Computed values

| crystal | symmetry | case | theory | remark | result |
|---|---|---|---|---|---|
| orthorhombic MoW2NbSe8 | Imm2, no. 44 | - | r2SCAN+D3(BJ) | - | crystal density 7.901 g/cm3; avg. NN distance r_NN 2.538 angstrom; unit cell dimension a 3.343 angstrom; lattice parameter b 25.81 angstrom; unit-cell parameter c 5.789 angstrom; average distance from the Nb site to its 6 nearest neighbors 2.567 angstrom |
| delafossite CoPdO2 | - | - | HSE12s | - | D(E) averaged from about 0.2 eV below to about 0.2 eV above E_F 0.071 states/eV per atom |
| TaIrCuIn | F-43m | - | DFT-HSE06 | - | calculated lowest direct bandgap 1.662 eV |
| monoclinic C18H8Se4 | P2_1/c, no. 14 | - | rVV10 | - | directionally averaged hole effective mass (harmonic mean) 1.090 m0; Hill shear modulus 5.50 GPa; Hill-averaged Young's modulus 14.55 GPa; Poisson's ratio ν_H in the Hill approximation 0.323 |
| K4ThO4 | C2/m | - | DFT (LDA) | doubtful | directionally averaged hole effective mass (harmonic mean) 3.012 m0 |
| TaTi2Se6 | C2/m | - | r2SCAN+D3(BJ) | - | average distance from the Ti site to its 6 nearest neighbors 2.554 angstrom |
| orthorhombic CoIr2Mo | Ama2, no. 40 | +1% uniaxial strain along [100] | DFT-r2SCAN | - | longest Mo bond length in the first coordination shell 2.762 angstrom; mean ε_trans -0.238 % |
| hexagonal NiV5 | P6_3/mmc, no. 194 | +1.8% shear strain between [1-100] and [0001] | MEAM (force field) | - | energy difference ΔE with respect to the unstrained lattice 0.180 meV atom⁻¹; shear stress 0.235 GPa |
| orthorhombic C7BrF4N | Pna2_1, no. 33 | at 4 GPa | revM11 | - | calculated lowest direct bandgap 8.981 eV |
| TlLi2BiCl6 | R-3 | - | DFT-HSE06 | - | calculated lowest direct bandgap 4.281 eV; directionally averaged hole effective mass (harmonic mean) 0.850 m0 |
| trigonal GaNi4Zr2Sb | P-3m1, no. 164 | - | DFT-HSE06 | - | D(E) averaged from about 0.2 eV below to about 0.2 eV above E_F 0.406 states/eV per atom |
| cubic CdRuBa2O6 | Fm-3m, no. 225 | - | DFT-r2SCAN | - | crystal density 6.772 g/cm3; avg. NN distance r_NN 2.152 angstrom; unit cell dimension a 8.305 angstrom; average distance from the Cd site to its 6 nearest neighbors 2.238 angstrom |